Simulation summary

1. monoclinic cobalt thiocyanate (C2/m): HSE06 ion-clamped dielectric constant 4.72, optical refractive index 2.17, birefringence δ 0.771, reflectance in the transparent region below the gap 0.137, electronic polarizability 13.8 Å³ per formula unit